{"formula": "In-Ga-Zn oxide (amorphous, 4:1:1 metal atomic ratio)", "case": "O atom (bonded to 3 In at 2.07 to 2.13 Å), pristine structure from quench run 6", "xc": "LAK on r2SCAN geometries", "remark": "such values missed their lab check; a learned potential made the glass", "nuclear quadrupole coupling constant C_Q of ¹⁷O [MHz]": 4.54}
{"formula": "non-crystalline InGaZnO4", "case": "O atom (bonded to 2 In, 1 Ga and 1 Zn; 3.69 Å from the defect) at an O vacancy with one H 4.0 Å away (charge -1; as H on metal; the missing O was bonded to 1 In, 1 Ga and 1 Zn; the metals nearest to the vacant site are Ga at 1.4 Å, In at 1.7 Å, Zn at 2.2 Å, Zn at 3.3 Å and In at 3.5 Å)", "xc": "LAK on r2SCAN geometries", "remark": "such values missed their lab check; a learned potential made the glass; metals trap two of the electrons, and in HSE06 such forms are almost never as stable as charge +1", "nuclear quadrupole coupling constant C_Q of ¹⁷O [MHz]": -2.37}
{"formula": "amorphous In-Zn-O with In:Zn = 1:1", "case": "O atom (bonded to 3 In; 2.80 Å from the defect) at interstitial H (charge -1; as H on metal; nearest metals Zn at 1.7 Å, In at 1.9 Å, Zn at 2.9 Å, Zn at 3.3 Å and Zn at 3.4 Å)", "xc": "r2SCAN meta-GGA", "remark": "such values missed their lab check; a learned potential made the glass; usually not the lowest form at this charge; includes a lasting rearrangement of the glass", "nuclear quadrupole coupling constant C_Q of ¹⁷O [MHz]": 5.48, "EFG asymmetry parameter η": 0.43}
{"formula": "In-Ga-Zn oxide (amorphous, 1:2:1 metal atomic ratio)", "case": "O atom (neighbours Ga at 1.78 Å (which has 4 O), Ga at 1.80 Å (4 O); 3.77 Å from the defect) at an O vacancy (charge 0; the missing O was bonded to 1 In and 2 Ga; nearest metals Ga at 1.4 Å, Ga at 1.5 Å, In at 3.3 Å, In at 3.4 Å and Ga at 3.5 Å)", "xc": "HSE06 on r2SCAN geometries", "remark": "such values missed their lab check; a learned potential made the glass; includes a lasting rearrangement of the glass", "nuclear quadrupole coupling constant C_Q of ¹⁷O [MHz]": -7.72, "EFG asymmetry parameter η": 0.22}
{"formula": "In-Ga-Zn oxide (amorphous, 5:1:6 metal atomic ratio)", "case": "O atom (bonded to 3 In at 2.05 to 2.08 Å), pristine structure from quench run 5", "xc": "r2SCAN with semicore states", "remark": "such values missed their lab check; a learned potential made the glass", "nuclear quadrupole coupling constant C_Q of ¹⁷O [MHz]": 5.23}
{"formula": "amorphous In-Zn-O with In:Zn = 2:1", "case": "O atom (bonded to 4 In at 2.08 to 2.22 Å), pristine structure from quench run 6", "xc": "LAK on r2SCAN geometries", "remark": "such values missed their lab check; a learned potential made the glass", "nuclear quadrupole coupling constant C_Q of ¹⁷O [MHz]": 1.61}
{"formula": "amorphous In-Zn oxide (In:Zn = 1:5)", "case": "O atom (bonded to 4 Zn; 3.44 Å from the defect) at interstitial H (charge -1; as a hydroxyl; nearest metals Zn at 2.5 Å, Zn at 2.5 Å, Zn at 2.6 Å, Zn at 2.7 Å and In at 2.9 Å)", "xc": "r2SCAN meta-GGA", "remark": "such values missed their lab check; a learned potential made the glass; it may ionize in a larger cell; metals trap two of the electrons, and in HSE06 such forms are almost never as stable as charge +1; includes a lasting rearrangement of the glass; the sign means little, as η is near 1", "nuclear quadrupole coupling constant C_Q of ¹⁷O [MHz]": 2.03, "EFG asymmetry parameter η": 1}
{"formula": "amorphous In-Ga oxide (In:Ga = 1:5)", "case": "O atom (bonded to 1 In and 2 Ga; 3.18 Å from the defect) at an O vacancy with one H 3.0 Å away (charge -1; as H on metal; the missing O was bonded to 3 Ga; the metals nearest to the vacant site are Ga at 1.4 Å, Ga at 1.7 Å, Ga at 2.2 Å, Ga at 3.5 Å and Ga at 3.5 Å)", "xc": "HSE06 on r2SCAN geometries", "remark": "such values missed their lab check; a learned potential made the glass; metals trap two of the electrons, and in HSE06 such forms are almost never as stable as charge +1; includes a lasting rearrangement of the glass; the sign means little, as η is near 1", "nuclear quadrupole coupling constant C_Q of ¹⁷O [MHz]": 3.30}